Q: What does DFT (PBEsol) give for La2OsRhSi4 (Amm2)?
A: The lattice constant a is 4.112 Å, the lattice parameter b is 4.232 Å, the unit-cell edge length c is 17.16 Å, the density is 7.601 g/cm^3 and the avg. NN distance rNN is 2.577 Å.